Calculations on N$_{2}$ on a free-standing MoS$_{2}$ monolayer (coverage 0.72 per nm², intact) with r2SCAN+rVV10 yield a d$_{min}$(N_ads···S_surf), nonbonded of 3.61 Å and a largest Δr(N–N) upon adsorption of 0.001 Å.